With r2SCAN+rVV10, we obtain for the reaction O-H* + HfCl4 → O-HfCl3* + HCl at a full inhibitor layer of methanethiol (bound by MeSH + OH* → CH3S* + H2O; 3.3 per nm²), less one molecule per cell, on amorphous HfO2 surface with an OH density of 6.7 nm⁻² (1.19 nm² supercell) (remark: not checked against measurements; one patch of a glass that a learned potential made) a reaction energy (from the separated reactants to the separated products) of -0.46 eV.
With transition-state theory on rev-vdW-DF2//r2SCAN+rVV10, we obtain for dicarbonyl(cyclopentadienyl)(ethyl)ruthenium adsorbed on a full inhibitor layer of acetic acid (bound by AcOH → C2H3O2* + ½ H2; 5.6 per nm²) on bare (100) face of TiN (lateral cell area 1.78 nm², under 10 Pa of gas) (remark: not checked against measurements; with estimated vibrations) a log10 of the equilibrium fractional coverage by the intact molecule, ignoring reactions (250 °C) of -11.4.
With rev-vdW-DF2//r2SCAN+rVV10, we obtain for tetrakis(dimethylamido)hafnium adsorbed on a full inhibitor layer of (dimethylamino)dimethyl(octyl)silane (bound by SiMe2(nOct)(NMe2) + H* → SiC10H23* + C2H7N; 2.8 per nm²) on amorphous SiO2 with 4.1 OH per nm² (1.45 nm² cell) (remark: not checked against measurements; one patch of a glass that a learned potential made; the slab has a lower form) a molecular adsorption energy (negative if bound) of -0.88 eV.
Calculations on the reaction [C12H28NSi]* + HfCl4 → Cl* + [C12H28NSi]HfCl3* at a full inhibitor layer of (dimethylamino)dimethyl(octyl)silane (bound by SiMe2(nOct)(NMe2) → SiC12H28N* + ½ H2; 1.9 per nm²), less one molecule per cell, on Ru(0001) (clean surface) (lateral cell area 1.57 nm², under 10 Pa of gas) with transition-state theory on r2SCAN+rVV10 (remark: not checked against measurements; from a constrained structure, not a true saddle; the product can fall back, so it assumes a further step that takes 1 s; the reference layer relaxed to a lower form; with estimated vibrations) yield a log10 of the net rate per site in s⁻¹, ignoring competing reactions (150 °C) of -7.9, a log10 of the net rate per site in s⁻¹, ignoring competing reactions (250 °C) of -8.9 and a log10 of the net rate per site in s⁻¹, ignoring competing reactions (350 °C) of -9.6.
Calculations on HfCl4 adsorbed on a full inhibitor layer of octylphosphonic acid (bound by OctPO3H2 → PC8H18O3* + ½ H2; 5.4 per nm²), less one molecule per cell, on bare W(110) (1.48 nm² cell) with transition-state theory on optB88-vdW//r2SCAN+rVV10 (remark: not checked against measurements; the reference layer relaxed to a lower form; with estimated vibrations) yield a log10 of the rate constant of molecular desorption in s⁻¹ (150 °C) of 11.8 and a log10 of the rate constant of molecular desorption in s⁻¹ (250 °C) of 12.7.